DFT results

HSE06 on r2SCAN geometries predicts that an In atom (neighbours O at 2.13, 2.13, 2.14, 2.20, 2.21 and 2.31 Å; nearest metal Ga at 3.00 Å; 5.85 Å from the defect) at an O vacancy holding one H (charge 0; as H on metal; the missing O was bonded to 1 In and 2 Ga; nearest metals Ga at 1.8 Å, Ga at 1.9 Å, In at 2.5 Å, In at 3.3 Å and Ga at 3.4 Å) in amorphous In-Ga oxide (In:Ga = 1:2) (remark: not checked against measurements; a learned potential made the glass; this method's Ga and In couplings were 30 to 70% too small in two measured radicals; the isotropic part lacks core polarization; this form is never the stable one in HSE06) has a ¹¹⁵In hyperfine tensor average (Axx + Ayy + Azz)/3 of 57.5 MHz, a smallest-magnitude eigenvalue of the In-115 hyperfine matrix of 54.5 MHz, a ¹¹⁵In hyperfine coupling tensor principal component (intermediate in magnitude) of 54.9 MHz and a principal ¹¹⁵In hyperfine coupling constant of greatest magnitude of 63.1 MHz.
LAK on r2SCAN geometries predicts that an In atom (neighbours O at 2.13, 2.14, 2.17, 2.20, 2.24 and 2.62 Å; nearest metal Ga at 3.01 Å; 4.86 Å from the defect) at an O vacancy holding one H (charge 0; as H on metal; the missing O was bonded to 2 In and 2 Ga; nearest metals Ga at 1.9 Å, Ga at 2.1 Å, In at 2.2 Å, In at 2.6 Å and Ga at 3.4 Å) in amorphous In-Ga mixed oxide with a molar In-to-Ga ratio of 2:1 (remark: not checked against measurements; a learned potential made the glass; the structure isn't a minimum in HSE06; it may ionize in a larger cell; the isotropic part lacks core polarization; this form is never the stable one in HSE06) has a ¹¹⁵In hyperfine tensor average (Axx + Ayy + Azz)/3 of 144 MHz, a smallest-magnitude eigenvalue of the In-115 hyperfine matrix of 141 MHz, a ¹¹⁵In hyperfine coupling tensor principal component (intermediate in magnitude) of 141 MHz and a principal ¹¹⁵In hyperfine coupling constant of greatest magnitude of 150 MHz.